Computed values

Formula, Space group, Method, Permittivity at 633 nm (ε1), Permittivity at 633 nm (ε2)
GaIn₂La₂, #12, r2SCAN, 2.7, 17
Y6PSe5, C2/m, r2SCAN, -3.6, 3.1
Fe₇Cr, #139, r2SCAN, -3.5, 29
Ti₃Se₂, #139, r²SCAN+rVV10, 7.7, 13